Simulation summary

crystal  case  theory  thermochemical onset at 0 K [eV]
gas-phase dissociative ionization e⁻ + C6H6 → Ph + H⁺ + 2 e⁻  parent molecule: benzene  ωB97M-V//ωB97X-D3(BJ)  18.28